First-principles data

Sn3SiO8 (C2)
functional: DFT-PBEsol
wavenumber of the lowest-lying optical phonon at the Brillouin zone centre (negative if imaginary): 65.94 cm^-1

InGa4As2Sb3 (R3m, #160), biaxially strained by +3% in the (0001) plane
functional: PET-OMat-S (machine-learned potential)
E_strain: 16.23 meV/atom
mean in-plane stress σ_∥ (positive = tensile): 2.849 GPa

EuZn2PAs (P3m1, #156)
functional: MACE-MPA-0 (machine-learned potential)
second-order elastic constant C44: 28.31 GPa
Poisson's ratio ν_H in the Hill approximation: 0.278
longitudinal wave velocity of the polycrystalline aggregate: 4.138 km s⁻¹
polycrystalline transverse sound velocity: 2.294 km s⁻¹
Debye temperature from elastic constants: 276.0 K

CdHg2Se3 (Cm, #8)
functional: DFT-HSE06
calculated band-gap energy: 0.38 eV